Simulation summary

Substitutional Ti on the vanadium site (Ti_{V}) in VIr2Co (P4/mmm) (substituted fraction x = 1/8) was studied in HSE12s, where its density of states within about 0.4 eV of the Fermi level equals 0.355 states/eV per atom.